First-principles data

According to PBEsol, the (10-10) surface of wurtzite SiGe (P63mc) (16.9 Å film, hydrogen-capped) has an ionization potential of 4.26 eV.

At the rev-vdW-DF2 level, a sheet of PtPdSe2S2 (Pc, no. 7) (1 layer) shows a mean electron mass of 0.83 electron masses.

According to HSE06, a (11-20)-oriented GaScN2 surface (R3m, no. 160) (9.9 Å film) has an ionization potential of 4.88 eV.

According to PBE, Sr substituting for Na (9-fold site) in Na6S5O (P3) (1 in 18) (remark: doubtful: it includes the strain energy of another functional's geometry) has a substitution energy of -1.76 eV.